First-principles data

Cs2ScAgCl6 (Fm-3m), V_Cl[0] center, 30-atom cell / DFT-PBEsol / net μ_spin per cell: 1.001 μ_B / largest atomic spin magnetic moment: 0.224 μ_B
ordered Si0.5Ge0.25Sn0.25 (Pmm2), vanadium dopant on a Si site (next to 2 Si and 2 Sn), under -2.4% of biaxial strain in the (001) plane ({001} on the underlying tetragonal axes), 1 in 16 / DFT-PBEsol (remark: doubtful: the moment doesn't fit the electron count, so bands are partly filled on this k-mesh) / net μ_spin per cell: 2.192 μ_B / largest atomic spin magnetic moment: 1.867 μ_B
graphite (carbon) (P6_3/mmc), V_C[0] center (site 1 of 2), under +3% of biaxial strain in the (0001) plane, 48-atom cell / rVV10 (remark: doubtful: the moment doesn't fit the electron count, so bands are partly filled on this k-mesh) / net μ_spin per cell: 2.443 μ_B / largest atomic spin magnetic moment: 0.225 μ_B
LiHS (Pmc21), Sb substituting for S (site 1 of 2), 1 in 8 / PBE+D3(BJ) / net μ_spin per cell: 1 μ_B / largest atomic spin magnetic moment: 0.308 μ_B
lanthanum chloride (P-3), S_Cl center, 1 in 18 / WC / net μ_spin per cell: 1 μ_B / largest atomic spin magnetic moment: 0.788 μ_B
ordered Sn0.25Si0.75O2 (C2/m), N_O center (next to 3 Si), 4.17% N / DFT-PBE / net μ_spin per cell: 1 μ_B / largest atomic spin magnetic moment: 0.574 μ_B
cesium bromide (I4/mmm), Br_i[0] center, under -1.5% of biaxial strain in the (001) plane, 32-atom cell / DFT-PBE / net μ_spin per cell: 1 μ_B / largest atomic spin magnetic moment: 0.401 μ_B
SiO2 (P1), Ga substituting for Si (site 1 of 4), 1 in 8 / DFT-PBE / net μ_spin per cell: 1 μ_B / largest atomic spin magnetic moment: 0.198 μ_B
CoPt3O6 (Cmmm), neutral O vacancy (4-fold site), 30-atom cell / DFT-PBEsol (remark: not the ground state) / net μ_spin per cell: 9 μ_B / largest atomic spin magnetic moment: 2.539 μ_B
boron nitride (P-6m2), Si_N center (site 1 of 2), 1 in 24 / rVV10 / net μ_spin per cell: 1 μ_B / largest atomic spin magnetic moment: 0.122 μ_B
ordered PbS0.5Se0.5 (Pm), As_Se center, 25% As / DFT-HSE06 (remark: doubtful) / net μ_spin per cell: 0.047 μ_B / largest atomic spin magnetic moment: 0.009 μ_B
wurtzite lithium fluoride (P6_3mc), S_F center, 1 in 18 / DFT-PBEsol / net μ_spin per cell: 1 μ_B / largest atomic spin magnetic moment: 0.493 μ_B
ZnCd2Se2Te (P3m1), Bi substituting for Se (next to 4 Cd), 12.5% Bi / RPBE (remark: doubtful: the moment doesn't fit the electron count, so bands are partly filled on this k-mesh) / net μ_spin per cell: 0.767 μ_B / largest atomic spin magnetic moment: 0.167 μ_B
ordered Ge0.5Si0.5O2 (P2_12_12), Bi_Ge center, 1 in 4 / DFT-PBE (remark: doubtful) / net μ_spin per cell: 0.275 μ_B / largest atomic spin magnetic moment: 0.064 μ_B
6H-cadmium iodide (P3m1), Se_I center (site 3 of 6), 4.17% Se / vdW-DF-cx / net μ_spin per cell: 0.999 μ_B / largest atomic spin magnetic moment: 0.465 μ_B
ordered In0.75Ga0.25P (Cm), V_In[0] center (site 1 of 3), 32-atom cell / LAK (remark: doubtful: the moment doesn't fit the electron count, so bands are partly filled on this k-mesh) / net μ_spin per cell: 1.518 μ_B / largest atomic spin magnetic moment: 0.273 μ_B
HfSiC2 (R3m), V_Hf[0] center, 28-atom cell / DFT-PBEsol / net μ_spin per cell: 2 μ_B / largest atomic spin magnetic moment: 0.230 μ_B
Ga2Se2S (P1), As_Se center (site 1 of 4), 25% As / DFT (LDA) (remark: doubtful) / net μ_spin per cell: 0.000 μ_B / largest atomic spin magnetic moment: 0.000 μ_B
B1 magnesium sulfide, As_S center, 12.5% As / PBEsol+D3 (remark: doubtful) / net μ_spin per cell: 0.403 μ_B / largest atomic spin magnetic moment: 0.097 μ_B
α-cristobalite-like carbon dioxide, Sb_C center, 12.5% Sb / PBEsol+D3(BJ) / net μ_spin per cell: 1 μ_B / largest atomic spin magnetic moment: 0.239 μ_B
ordered W0.5Mo0.5S2 (P-6m2), Cl_S center (next to 3 W), 1 in 16 / PBE+D3(BJ) (remark: doubtful) / net μ_spin per cell: 0.132 μ_B / largest atomic spin magnetic moment: 0.029 μ_B
Heusler FeCo2In (Fm-3m), Pt_Co center, 1 in 16 / DFT-PBEsol / net μ_spin per cell: 41.24 μ_B / largest atomic spin magnetic moment: 2.845 μ_B
laurionite (HPbOCl), Sb_Pb center, 1 in 8 / DFT-r2SCAN / net μ_spin per cell: 1 μ_B / largest atomic spin magnetic moment: 0.355 μ_B
YSc3InN5 (Cm), V_Sc[0] center (site 2 of 3), 30-atom cell / DFT-PBEsol (remark: doubtful: the moment doesn't fit the electron count, so bands are partly filled on this k-mesh) / net μ_spin per cell: 0.676 μ_B / largest atomic spin magnetic moment: 0.083 μ_B
cubic perovskite lithium barium fluoride, F_i[0] center, 40-atom cell / DFT-r2SCAN / net μ_spin per cell: 1 μ_B / largest atomic spin magnetic moment: 0.444 μ_B
NbSeSBr2 (C2/m), As_S center, 1 in 6 / DFT-PBE / net μ_spin per cell: 1 μ_B / largest atomic spin magnetic moment: 0.479 μ_B
cubic gallium arsenide, Ga_As[0] center, 32-atom cell / DFT-PBEsol (remark: doubtful: the moment doesn't fit the electron count, so bands are partly filled on this k-mesh) / net μ_spin per cell: 0.889 μ_B / largest atomic spin magnetic moment: 0.091 μ_B
YAl3N4 (P3m1), C_N center (site 2 of 4), 1 in 16 / DFT-PBEsol / net μ_spin per cell: 1 μ_B / largest atomic spin magnetic moment: 0.176 μ_B
YTiSi (P4/nmm), V_Ti[0] center, 24-atom cell / DFT-PBE (remark: doubtful) / net μ_spin per cell: 2.437 μ_B
RbThCuS3 (Cmcm), H_i[0] center, 36-atom cell / DFT-r2SCAN / net μ_spin per cell: 1 μ_B / largest atomic spin magnetic moment: 0.402 μ_B
Y2Sc3N5 (C2/m), neutral Sc vacancy (site 2 of 2), 30-atom cell / DFT-PBE / net μ_spin per cell: 1.047 μ_B / largest atomic spin magnetic moment: 0.115 μ_B
Ba2TiO4 (I4/mmm), neutral Ba vacancy, 35-atom cell / DFT-PBE / net μ_spin per cell: 2 μ_B / largest atomic spin magnetic moment: 0.147 μ_B